First-principles data

At the r²SCAN+rVV10 level, NaCl-type CuCl shows a theoretical band gap of 0.95 eV. When CuCl (γ) is measured, the band gap is 3.4 eV (direct).
According to HSE, trigonal NaYMgF6 [P3, #143] has a theoretical band gap of 9.64 eV.
At the HSE level, hexagonal LaAuSn [P63mc, #186] shows a theoretical band gap of 0.00 eV.
According to HSE, trigonal Mg3As2Cl12 [P3, #143] has a theoretical band gap of 5.10 eV.
According to HSE, scheelite-type YAsO4 [I41/a] has a theoretical band gap of 6.14 eV.
At the HSE level, cubic Cs2KEuF6 [Fm-3m, #225] shows a theoretical band gap of 5.30 eV.
According to HSE, Mg4NiS5 [R-3m] has a theoretical band gap of 2.60 eV.
According to HSE, monoclinic BaFeOSI [C2/m, #12] has a theoretical band gap of 2.95 eV.
According to HSE, trigonal Si4BC4S [P3m1, #156] has a theoretical band gap of 1.91 eV.
According to PBE+U, trigonal SrMn5O6 [P31m, #157] has a theoretical band gap of 1.26 eV.
At the HSE level, tetragonal IrTeI [P42/mmc, #131] shows a theoretical band gap of 0.00 eV.
At the r²SCAN+U level, monoclinic KMnCrBr6 [Pc, #7] shows a theoretical band gap of 1.34 eV.